DFT results

Cr5Re2 [I4/mmm, #139]; PET-OMat-S (machine-learned potential) (remark: without LO-TO splitting); highest-frequency Γ mode without LO–TO splitting 313 cm-1
Ag3Cu7 [C2/m, #12]; PET-MAD-S 1.6 (machine-learned potential); mean atomic volume 13.3 Å^3/atom
Mg4ZnSeTe4 [Cm, #8], +2.25% equibiaxial strain in (001); LDA; CBM effective mass 0.15 m_0
ZrIr2Co [P4/mmm, #123], -3.6% equibiaxial strain in (100); GGA-PBEsol; ⟨v_F⟩ 4.174 10⁵ m/s; ΔE vs. the undeformed cell 54.44 meV per atom; average in-plane stress (tensile positive) -17.59 GPa